## hafnium titanium vanadium nitride Hf2Ti3VN6 [#8], +1.5% [001] uniaxial strain
PBE results
mean density of states in a window of roughly ±0.4 eV centred on EF: 0.409 states/eV per atom